{"formula": "D0a NbPt3(010)", "case": "half a layer of Pt termination above NbPt", "xc": "r2SCAN", "outward relaxation of surface Pt atoms relative to the slab center [Å]": -0.19}
{"formula": "Cs2CdSn3Se8", "sg": "P212121", "case": "N-for-Se substitution, 4a site at x = 0.02, y = 0.11, z = 0.74, growth conditions giving the lowest defect formation energy", "xc": "r²SCAN+rVV10 with HSE06 band edges", "remark": "further charges may be stable", "defect formation energy of the 0 charge state for E_F at the valence band edge [eV]": 3.46, "defect formation energy of the -1 charge state for E_F at the valence band edge [eV]": 4.47}
{"formula": "CdIn2GeAs4", "sg": "I-42m", "case": "(001) surface, ending in half a plane of In over 2 As, from the bulk band edges", "xc": "r²SCAN+rVV10", "ionisation energy [eV]": 4.6}
{"formula": "SrPu3Br8", "sg": "R-3m", "xc": "r²SCAN+rVV10", "shortest Pu–Br distance [Å]": 3.01, "shortest Sr–Br distance [Å]": 3.04}
{"formula": "alpha-HgI2", "sg": "P42/nmc", "case": "(001) surface, ending in I over Hg", "xc": "r²SCAN+rVV10", "outward relaxation of surface I atoms relative to the slab center [Å]": 0.03}
{"formula": "baddeleyite (ZrO2)", "case": "C–Ga complex (C_O–Ga_Zr)", "xc": "PBE0", "remark": "the host may rearrange around C_O–Ga_Zr(+5); C_O–Ga_Zr(+5) may not be converged; C_O(+6) may not be converged", "binding energy of the complex (> 0 is attractive) for (C_O-Ga_Zr)⁵⁺ formed from C_O⁶⁺ + Ga_Zr¹⁻ [eV]": 2.54}
{"formula": "Tl2PtCl6", "sg": "Fm-3m", "case": "(331) surface, ending in 2 Cl (out of TlCl3) over TlCl (out of TlCl3) and Pt", "xc": "r²SCAN+rVV10", "calculated electronic band gap of the surface [eV]": 1.53}
{"formula": "SrBe2N2", "sg": "I4/mcm", "case": "O-for-N substitution", "xc": "r²SCAN with HSE06 band edges", "(1+/0) donor level above the valence band [eV]": 3.02, "(1+/0) donor level below the conduction band [eV]": 0.04}
{"formula": "ScCo3C", "sg": "Pm-3m", "case": "dilute Cu solute", "xc": "r2SCAN", "remark": "it replaces Co", "dissolution enthalpy under solute-saturated conditions [eV]": 0.74, "volume change of the host lattice [Å³ per solute atom]": 3.9}
{"formula": "AsP", "sg": "C2/m", "case": "Ge-for-P substitution", "xc": "HSE06", "remark": "further charges may be stable", "(1+/0) donor level above the valence band [eV]": 0.05, "(1+/0) donor level below the conduction band [eV]": 0.22}
{"formula": "MgSe2", "sg": "Pnnm", "case": "(101) surface, ending in Se over Mg, from the bulk band edges", "xc": "HSE06", "ionisation energy [eV]": 5.9}
{"formula": "alpha-Al2O3", "sg": "R-3c", "case": "F on O's site next to a vacancy of O", "xc": "HSE06", "remark": "F_O–v_O(-2) has rearranged away from the named sites", "(1-/2-) double acceptor level above the valence band [eV]": 7.94, "(1-/2-) double acceptor level below the conduction band [eV]": 0.17}